Calculated properties

Task: estimate the PET-MAD (a learned potential) result for a Σ11(113) grain boundary in Ir with P for its roomy atom and Si for its tight atom.
Answer: segregation energy per defect -0.809 eV, grain boundary excess energy -1.65 J/m2 and excess free volume 2.39 Å